Simulation summary

formula; case; theory; remark; ΔBE(Ru 3d5/2) vs. the substrate peak [eV]; initial-state contribution to the substrate-referenced ruthenium 3d5/2 binding-energy shift [eV]; core-hole screening contribution to the Ru 3d5/2 BE shift relative to the substrate signal [eV]
pristine RuAl(110); "surface Ru atom (bonded to H, 6 Al and 4 Ru, and to 2 C of the adsorbate; 0.2 Å above the adsorbate-free surface's top heavy atom) beside reacted ZnEt2 (split into C2H5Zn (on Ru) and C2H5 (on Ru)), adsorbed at an areal density of 1.00/nm²"; r2SCAN ΔSCF on r2SCAN+rVV10 geometries; "its lab check passed, but had no case like this; other products may be lower"; 0.48; 0.53; -0.05